gas-phase reaction Al(SH)3 → Al(SH)2 + SH by a collision-limit estimate on ωB97M(2)//PBE0-D3(BJ) (remark: not checked against measurements) -> upper-bound log10 k(p→∞) at 200 °C, with k in s⁻¹ -25.1, upper-bound log10 k(p→∞) at 300 °C, with k in s⁻¹ -17.6, upper-bound log10 k(p→∞) at 400 °C, with k in s⁻¹ -12.4
gas-phase reaction CuH → Cu + H by a collision-limit estimate on ωB97M(2)//PBE0-D3(BJ) (remark: not checked against measurements) -> upper-bound log10 k(p→∞) at 200 °C, with k in s⁻¹ -14.9, upper-bound log10 k(p→∞) at 300 °C, with k in s⁻¹ -9.6, upper-bound log10 k(p→∞) at 400 °C, with k in s⁻¹ -5.9
gas-phase reaction NbEt5 → NbEt4 + Et by a collision-limit estimate on ωB97M-V//PBE0-D3(BJ) (remark: not checked against measurements) -> upper-bound log10 k(p→∞) at 200 °C, with k in s⁻¹ 2.5, upper-bound log10 k(p→∞) at 300 °C, with k in s⁻¹ 5.8, upper-bound log10 k(p→∞) at 400 °C, with k in s⁻¹ 8.1
gas-phase reaction Pd(MeCp)(allyl) → Pd(allyl) + MeCp by a collision-limit estimate on ωB97M(2)//PBE0-D3(BJ) (remark: not checked against measurements) -> upper-bound log10 k(p→∞) at 200 °C, with k in s⁻¹ -16.9, upper-bound log10 k(p→∞) at 300 °C, with k in s⁻¹ -10.4, upper-bound log10 k(p→∞) at 400 °C, with k in s⁻¹ -5.8